DFT results

Sr6Pt2Pd (P-31m) / r²SCAN / lattice parameter a 7.423 Å / unit-cell parameter c 7.133 Å / density ρ 4.987 g/cm3 / average nearest-neighbor distance ⟨d_NN⟩ 3.019 Å / shortest interatomic distance 3.010 Å
vanadium aluminum carbide MAX phase, Mg(V), 1 out of 16 / HSEsol / near-Fermi-level density of states (DOS, window half-width ≈ 0.4 eV) 0.355 states/eV per atom
tetragonal InAl₂P₂As (I4̄m2) / r²SCAN / orientationally averaged effective hole mass (harmonic average) 0.282 m_e
tetragonal ordered Zr₀.₇₅Ti₀.₂₅Rh (P4/mmm), Na(Zr) (12-fold site), 1 out of 12 / r2SCAN+SOC (remark: doubtful: it includes the strain energy of another functional's geometry) / ΔE_sub 1.28 eV
orthorhombic InGa₃P₂As₂ (Pmm2), Va(P)× (next to 2 Ga and 2 In), 32-atom cell, chemical potentials of the pure elements / GGA-PBEsol / formation energy 2.66 eV
Bi3AsSe2 (C2/c), neutral Bi vacancy (site 2 of 2), 36-atom cell / GGA-PBEsol / near-Fermi-level density of states (DOS, window half-width ≈ 0.4 eV) 0.435 states/eV per atom
monoclinic CaAu₆Zn₆ (C2/m), Ga(Zn) (site 2 of 2), 1 out of 12 / HSE / ΔE_sub 0.13 eV
orthorhombic TiCoSn (Pnma), Pb(Sn), 1 out of 8 / r²SCAN / lattice parameter a 8.324 Å / unit-cell edge length b 4.103 Å / unit-cell parameter c 5.945 Å / mean dopant–neighbour distance over the 10 closest atoms 2.851 Å / volume change per atom 0.514 %
Sr2Ag2In, (101) film, about 9 Å thick (on the ordered crystal's own axes), with Ca for the outermost Sr / GGA-PBEsol / near-Fermi-level density of states (DOS, window half-width ≈ 0.2 eV) 0.654 states/eV per atom
tetragonal Ni₉Zn₂Sb (P4/mmm), Va(Zn)×, 48-atom supercell / r²SCAN / near-Fermi-level density of states (DOS, window half-width ≈ 0.4 eV) 0.788 states/eV per atom / spin polarization near the Fermi level -49.27 % / net magnetic moment of the simulation cell (spin only) 12.97 μB / largest local spin magnetic moment μ_spin 0.629 μB
low cristobalite (silica), H(O), 1 out of 32 / optB86b-vdW / net magnetic moment of the simulation cell (spin only) 1 μB / largest local spin magnetic moment μ_spin 0.275 μB
rhombohedral Zr₂W₂C₃ (112̄0) (R3̄m), 7.8-Å-thick slab / r²SCAN (remark: doubtful: the cells may differ in a second way, such as a distortion that only some of them made, so their differences needn't come from the stated change) / shortest interatomic distance 2.010 Å